DFT results

Task: estimate the r2SCAN on HSE06 geometries result for the gallium-chlorine pair (Ga$_{Zr}$–Cl$_{O}$) in monoclinic zirconium dioxide (P2$_1$/c) (charge +1, spin 1/2, on the O site with 3 Zr at a mean 2.09 Å, about C1 symmetry, nucleus: Zr with 7 O at 2.06 to 2.37 Å, 2.11 Å from the atom with the most spin) (remark: this charge is never the stable one; the isotropic part is numerically unsure by about 3 MHz; the isotropic part lacks core polarization; in a test radical the isotropic part was over 25% off the all-electron value).
Answer: ⁹¹Zr Fermi contact term A$_{iso}$ 9.52 MHz

Q: What does DFT-HSE06 give for Co on Hf's site in HfZrO4 (Pc) (polar orthorhombic phase, Hf and Zr in alternate (001) planes, charge +1, spin 1, about C1 symmetry, nucleus: Zr with 7 O at 2.08 to 2.29 Å, 3.63 Å from the atom with the most spin) (remark: hardly checked against measurements for such a metal; a lower, rearranged state exists; the ground state is unsure; the isotropic part is numerically unsure by about 3 MHz; the isotropic part lacks core polarization)?
A: The ⁹¹Zr Fermi contact term A$_{iso}$ is -2.41 MHz.